Calculations on Ge2SiSe4 in P21/c with r²SCAN+rVV10 yield a mh* (5° from c) of 0.62 m_e, a valence-band hole effective mass at an angle of 5° to the reciprocal axis a* of 0.73 m_e and a hole effective mass along [010] of 1.0 m_e.
Calculations on ZrNb4Mo in C2/m with r²SCAN yield a bulk resistivity times mean free path along the axis where the product is largest of 9.34 ×10⁻¹⁶ Ω m².
Calculations on Y6SbP4 in Cmcm with r²SCAN yield a centre of gravity of the occupied P 3p states with respect to the Fermi energy of -3.07 eV.
Calculations on La2LuS3 in P-3m1 with r²SCAN yield a S 3p PDOS per atom integrated over occupied states of 4.5 and a centre of gravity of the occupied S 3p states with respect to the Fermi energy of -5.02 eV.